DFT results

α-AlF3(11-20), ligand transfer F* + Hhfac → hfac* + HF, which hands hfac to a top Al atom (originally bonded to 5 F), surface area of 1.39 nm² per cell by rev-vdW-DF2//r2SCAN+rVV10 (remark: not checked against measurements; includes a rearrangement after desorption) => energy change on desorption of the gaseous product -0.43 eV
β-Si3N4(0001) with 6.0 NH2 and 6.0 NH per nm², reaction N-H* + Sn(tBu)(NMe2)3 → N-Sn(tBu)(NMe2)2* + HNMe2 (first ligand exchange), 1.50 nm² cell by r2SCAN+rVV10 (remark: not checked against measurements; includes a rearrangement after desorption) => energy required to desorb the gaseous product -0.63 eV
chlorinated (-111) facet of m-HfO2 carrying 9.2 Cl per square nanometre, ligand transfer Cl* + H(Me2amd) → Me2amd* + HCl (Me2amd = N,N'-dimethylacetamidinate), which hands Me2amd to a top Hf atom (originally bonded to 4 O and 3 Cl), surface area of 1.31 nm² per cell by RPBE//r2SCAN+rVV10 (remark: not checked against measurements; a far lower form of the product probably exists; a surface atom is also pulled from its site; includes a rearrangement after desorption; includes the strain of a crowded layer; the product has a lower form) => energy change on desorption of the gaseous product -0.49 eV
4H-SiC(0001), with one H on each top Si atom, etch step (*C)3Si• + Br2(g) → (*C)3SiBr + Br(g) (the dangling bond taking Br from Br2), 0.98 nm² cell by r2SCAN+rVV10 (remark: not checked against measurements; on the hexagonally stacked one of this polytype's two terraces) => E_des of the gaseous product 0.35 eV